Computed values

## a-SiO<sub>2</sub> on a-InGaZnO<sub>4</sub> (model 2), Ga atom (bonded to 5 O at 1.79 to 2.16 Å; 2.7 Å from the defect's centre; 4.7 Å into the amorphous InGaZnO4 from the interface) at an O vacancy with added N (charge +5; 2.8 Å into the amorphous InGaZnO4 from the interface) in a stack
r2SCAN ΔSCF on HSE06 geometries results
remark: atoms' shifts narrowly missed their lab check; one small model of the interface; includes a wider rearrangement of the stack; an unsure alignment; atoms move off their sites; the defect has rebonded away from its first site
ΔBE(Ga 2p) vs. the interior mean of defect-free amorphous InGaZnO<sub>4</sub>: 0.97 eV

## non-crystalline In-Ga oxide of metal composition In:Ga = 1:2, Ga atom (with a share of the trapped electrons; neighbours O at 1.89, 1.93 and 1.95 Å; nearest metal In at 2.71 Å; 1.59 Å from the defect) at an O vacancy (charge 0; the missing O was bonded to 1 In and 2 Ga; nearest metals Ga at 1.6 Å, In at 1.7 Å, Ga at 1.9 Å, Ga at 3.0 Å and Ga at 3.4 Å)
LAK ΔSCF on r2SCAN geometries results
remark: not checked against measurements; a learned potential made the glass
ΔBE(Ga 2p) relative to the Ga mean in the defect-free film: -0.43 eV

## non-crystalline Ga-Zn oxide of metal composition Ga:Zn = 5:1, Ga atom (neighbours O at 1.87, 1.94, 1.95 and 1.97 Å; H at 1.74 Å; nearest metal Ga at 2.94 Å; 1.74 Å from the defect) at an O vacancy holding one H (charge +1; as H on metal; the missing O was bonded to 3 Ga; nearest metals Ga at 1.8 Å, Ga at 1.8 Å, Ga at 2.0 Å, Zn at 2.9 Å and Ga at 3.0 Å)
HSE06 ΔSCF on r2SCAN geometries results
remark: not checked against measurements; a learned potential made the glass; without the cell's charged background, about 0.2 eV higher per unit of positive charge
ΔBE(Ga 2p) relative to the Ga mean in the defect-free film: 0.09 eV

## non-crystalline Ga-Zn oxide of metal composition Ga:Zn = 2:1, Ga atom (neighbours O at 1.83, 1.84 and 1.91 Å; H at 1.64 Å; nearest metal Zn at 3.16 Å; 1.64 Å from the defect) at interstitial H (charge -1; as H on metal; nearest metals Ga at 1.6 Å, Zn at 1.8 Å, Zn at 3.0 Å, Ga at 3.4 Å and Ga at 3.4 Å)
HSE06 ΔSCF on r2SCAN geometries results
remark: not checked against measurements; a learned potential made the glass; usually not the lowest form at this charge; without the cell's charged background, about 0.2 eV higher per unit of positive charge
ΔBE(Ga 2p) relative to the Ga mean in the defect-free film: -0.45 eV

## amorphous-phase Ga<sub>2</sub>O<sub>3</sub>, Ga atom (neighbours O at 1.83, 1.94, 2.03 and 2.06 Å; H at 1.62 Å; nearest metal Ga at 3.06 Å; 1.62 Å from the defect) at an O vacancy holding two H (charge 0; as two H on metals; the missing O was bonded to 3 Ga; nearest metals Ga at 1.6 Å, Ga at 2.0 Å, Ga at 2.1 Å, Ga at 3.0 Å and Ga at 3.6 Å)
LAK ΔSCF on r2SCAN geometries results
remark: not checked against measurements; a learned potential made the glass
ΔBE(Ga 2p) relative to the Ga mean in the defect-free film: -0.21 eV

## a-InGaZnO (In:Ga:Zn = 3:2:1), Ga atom (with a share of the trapped electrons; neighbours O at 1.85, 1.88 and 1.98 Å; nearest metal In at 2.88 Å; 1.82 Å from the defect) at an O vacancy (charge 0; the missing O was bonded to 1 In and 2 Ga; nearest metals In at 1.7 Å, Ga at 1.8 Å, Ga at 2.6 Å, Ga at 3.1 Å and In at 3.8 Å)
r2SCAN ΔSCF results
remark: not checked against measurements; a learned potential made the glass
ΔBE(Ga 2p) relative to the Ga mean in the defect-free film: -0.45 eV

## non-crystalline In-Ga oxide of metal composition In:Ga = 1:5, Ga atom (neighbours O at 1.80, 1.81, 2.03 and 2.03 Å; nearest metal Ga at 2.76 Å; 2.16 Å from the defect) at an O vacancy (charge +2; the missing O was bonded to 3 Ga; nearest metals Ga at 2.2 Å, Ga at 2.3 Å, Ga at 2.3 Å, Ga at 3.4 Å and In at 3.4 Å)
LAK ΔSCF on r2SCAN geometries results
remark: not checked against measurements; a learned potential made the glass; without the cell's charged background, about 0.2 eV higher per unit of positive charge
ΔBE(Ga 2p) relative to the Ga mean in the defect-free film: 0.58 eV

## amorphous SiO2 on β-Ga2O3(-201), Ga atom (bonded to 4 O at 1.78 to 2.08 Å; 4.5 Å from the defect's centre; 1.2 Å into the β-Ga2O3 from the interface) at interstitial H (charge +1; 0.3 Å into the β-Ga2O3 from the interface) in a stack
r2SCAN ΔSCF on HSE06 geometries results
remark: atoms' shifts narrowly missed their lab check; one small model of the interface; a lower structure may be missing
ΔE<sub>B</sub>(Ga 2p) relative to the same atom in the defect-free system: 0.43 eV